Simulation summary

Compound & Space group & System & Method & Remark & Result \\
\hline
Ru6CoNi3 & P4mm & -1.2% biaxial strain in the (001) plane & SOGGA & - & theoretical bandgap 0.00 eV \\
trigonal As2 Ga2 In1 Sb1 & P3m1 & - & GAM & doubtful: differences from other cells or methods may come from unequal k-meshes, smearings or other settings & bulk modulus B$_0$ 41 GPa \\
Ag3AuIn8 & P422 & - & DFT (PBEsol) & - & DOS within ~0.4 eV of E$_F$ 0.358 states/eV per atom \\
tetragonal Au1 Cu1 I6 K2 & I4/mmm & - & r2SCAN meta-GGA & - & directional harmonic mean hole mass ⟨1/m$_h$*⟩⁻¹ 0.303 m_0 \\
hexagonal Au2 Ga2 In1 & P6$_3$/mmc & - & CHGNet 0.3.0 (machine-learned potential) & - & atomic volume 21.1 Å³/atom \\
Co2NiCu3 & P3m1 & - & DFT (PBEsol) & - & net magnetization 0.60 Bohr magnetons per atom \\
tetragonal In1 Li1 Ni1 Zr1 & P4/nmm & - & r2SCAN meta-GGA & - & crystallographic density D$_x$ 6.651 g cm⁻³; avg. NN distance r$_{NN}$ 2.684 Å \\
orthorhombic B1 F1 H5 N1 & Cmc2$_1$ & - & HLE17 & - & median photon energy of the optical transitions 15.15 eV \\